| compound | space group | expt. | theory | remark | formation energy [eV per atom] |
|---|---|---|---|---|---|
| Y2SbTe | R-3m | - | DFT-PBEsol | - | -1.34 |
| Ca2MgS3 | Immm | - | DFT-PBEsol | - | -1.95 |
| ZrPtNiZn | I-4m2 | - | RPA@r²SCAN | - | -0.65 |
| Zr2RhAu | P4/mmm | - | DFT-r2SCAN | - | -0.60 |
| CrAgSe4 | P2/m | - | DFT-PBEsol | - | -0.20 |
| Fe2Al3 | P-3m1 | - | PET-OMat-S (machine-learned potential) | not the ground state | -0.24 |
| ZnHgSe2 | Cm | - | DFT-r2SCAN | - | -0.53 |
| PbNb2GaSb2 | P-4m2 | - | DFT-PBEsol | - | -0.15 |
| Au4CuSi | Cmmm | - | SCAN+rVV10 | doubtful: it includes the strain energy of another functional's geometry | -0.02 |
| SrAl2Si2O8 | P-3 | - | WC | doubtful: it includes the strain energy of another functional's geometry | -3.00 |
| Sr2GeO4 (strontium orthogermanate) | Ama2 | - | vdW-DF-cx | - | -2.76 |
| Mg3ZnTe4 | Pmm2 | - | DFT-r2SCAN | - | -0.92 |
| WZn2Ga | P4/mmm | - | DFT (LDA) | - | 0.13 |
| AuBiOSe | Cmme | - | DFT-r2SCAN | - | -0.66 |
| MgGa2SiN4 | I-42m | - | r²SCAN+D3(BJ)-ATM | - | -1.03 |
| RaSrF2 | R-3m | - | DFT-r2SCAN | - | -3.05 |
| BaY2ZnSe5 | I4/mcm | - | PET-MAD-S 1.6 (machine-learned potential) | - | -1.91 |
| BaPbW2O6 | Fm-3m | - | DFT-HSE06 | - | -1.84 |
| ThTl2F6 | P-62m | - | SevenNet-l3i5 (machine-learned potential) | - | -3.17 |
| SrZnO2 (strontium zinc oxide) | P4/mmm | - | WC | - | -2.01 |
| CdZnPb2Sb4 | I-4 | - | DFT-PBEsol | - | 0.11 |
| TiC (titanium monocarbide) | P-6m2 | TiC (NaCl type, Fm-3m): formation enthalpy -0.959 eV/atom (298 K) | PET-OMat-S (machine-learned potential) | - | -0.18 |
| Zr2TiSnS6Se2 | Cm | - | r²SCAN+D3(BJ) | - | -1.40 |
| K2NaOI | P4/mmm | - | DFT-PBEsol | - | -1.33 |